Simulation summary

DFT-r2SCAN predicts that WRh8 (I4/mmm) has a real part of the dielectric function at 633 nm of -18 and an optical dielectric constant (imaginary part, 633 nm) of 43.
DFT-r2SCAN predicts that Pt6Zn8Al (No. 148) has a real part of the dielectric function at 633 nm of -8.7 and an optical dielectric constant (imaginary part, 633 nm) of 9.1.
DFT-r2SCAN gives Cu4SiP10 (No. 160) a real part of the dielectric function at 633 nm of 17 and an optical dielectric constant (imaginary part, 633 nm) of 9.2.
DFT-r2SCAN predicts that Ti3TaC4 (Pm-3m) has a real part of the dielectric function at 633 nm of 11 and an optical dielectric constant (imaginary part, 633 nm) of 12.
DFT-r2SCAN gives La2Pd8P (No. 38) a real part of the dielectric function at 633 nm of -1.7 and an optical dielectric constant (imaginary part, 633 nm) of 25.
DFT-r2SCAN predicts that TaW7 (No. 166) has a real part of the dielectric function at 633 nm of 0.46 and an optical dielectric constant (imaginary part, 633 nm) of 25.
DFT-r2SCAN predicts that Ti4SnP2S (No. 187) has a real part of the dielectric function at 633 nm of -3.5 and an optical dielectric constant (imaginary part, 633 nm) of 15.
DFT-r2SCAN predicts that La3Pd3Ge (No. 44) has a real part of the dielectric function at 633 nm of -5.2 and an optical dielectric constant (imaginary part, 633 nm) of 16.
DFT-r2SCAN gives La3Rh3Sn (No. 63) a real part of the dielectric function at 633 nm of 2.8 and an optical dielectric constant (imaginary part, 633 nm) of 19.
DFT-r2SCAN gives Ti2MnRh (No. 123) a real part of the dielectric function at 633 nm of 11 and an optical dielectric constant (imaginary part, 633 nm) of 28.
DFT-r2SCAN gives Sr6MgAg5 (No. 71) a real part of the dielectric function at 633 nm of -0.75 and an optical dielectric constant (imaginary part, 633 nm) of 6.9.
DFT-r2SCAN predicts that Zr4RhPd (No. 65) has a real part of the dielectric function at 633 nm of -6.4 and an optical dielectric constant (imaginary part, 633 nm) of 28.
DFT-r2SCAN predicts that Y3Os8B6 (No. 69) has a real part of the dielectric function at 633 nm of -5.9 and an optical dielectric constant (imaginary part, 633 nm) of 20.
DFT-r2SCAN gives TmPdAs (Pnma) a real part of the dielectric function at 633 nm of 16 and an optical dielectric constant (imaginary part, 633 nm) of 18.
DFT-r2SCAN gives Zr2Pd9Ag (P4/mmm) a real part of the dielectric function at 633 nm of 20 and an optical dielectric constant (imaginary part, 633 nm) of 38.
DFT-r2SCAN gives TiWMn2 (No. 225) a real part of the dielectric function at 633 nm of 23 and an optical dielectric constant (imaginary part, 633 nm) of 53.
DFT-r2SCAN gives PaIrPd2 (No. 123) a real part of the dielectric function at 633 nm of 21 and an optical dielectric constant (imaginary part, 633 nm) of 25.
DFT-r2SCAN gives ZrNiZn4 (Pmma) a real part of the dielectric function at 633 nm of -0.49 and an optical dielectric constant (imaginary part, 633 nm) of 19.
DFT-r2SCAN gives Rh4Ir5 (Immm) a real part of the dielectric function at 633 nm of -30 and an optical dielectric constant (imaginary part, 633 nm) of 38.
DFT-r2SCAN gives CaPtN (No. 131) a real part of the dielectric function at 633 nm of -0.40 and an optical dielectric constant (imaginary part, 633 nm) of 4.0.
DFT-r2SCAN predicts that Sc6RuTe2 (No. 189) has a real part of the dielectric function at 633 nm of -3.4 and an optical dielectric constant (imaginary part, 633 nm) of 15.
DFT-r2SCAN predicts that Ca4HgSn2 (R-3m) has a real part of the dielectric function at 633 nm of 0.77 and an optical dielectric constant (imaginary part, 633 nm) of 26.
DFT-r2SCAN gives LaPt2Al4Si (No. 129) a real part of the dielectric function at 633 nm of -0.09 and an optical dielectric constant (imaginary part, 633 nm) of 12.
DFT-r2SCAN predicts that HfRh5Ga4 (P4/mmm) has a real part of the dielectric function at 633 nm of 2.5 and an optical dielectric constant (imaginary part, 633 nm) of 17.
r2SCAN+rVV10 predicts that Sr6IrAu (C2/m) has a real part of the dielectric function at 633 nm of -5.6 and an optical dielectric constant (imaginary part, 633 nm) of 9.4.
DFT-r2SCAN gives La2Ir4Sn3Sb (No. 115) a real part of the dielectric function at 633 nm of 1.5 and an optical dielectric constant (imaginary part, 633 nm) of 16.
DFT-r2SCAN gives Sr3In8Sn3 (No. 71) a real part of the dielectric function at 633 nm of -8.7 and an optical dielectric constant (imaginary part, 633 nm) of 27.
DFT-r2SCAN predicts that Pd5PbSb (P4/mmm) has a real part of the dielectric function at 633 nm of -13 and an optical dielectric constant (imaginary part, 633 nm) of 23.
DFT-r2SCAN predicts that Sc2NiSn2 (No. 12) has a real part of the dielectric function at 633 nm of 2.3 and an optical dielectric constant (imaginary part, 633 nm) of 17.
DFT-r2SCAN gives Y2NiIr3P4 (P-4m2) a real part of the dielectric function at 633 nm of 0.81 and an optical dielectric constant (imaginary part, 633 nm) of 12.
DFT-r2SCAN gives Zr2Ir2Ga (Immm) a real part of the dielectric function at 633 nm of -0.48 and an optical dielectric constant (imaginary part, 633 nm) of 13.
DFT-r2SCAN predicts that In5Pb3 (P4/mmm) has a real part of the dielectric function at 633 nm of -33 and an optical dielectric constant (imaginary part, 633 nm) of 22.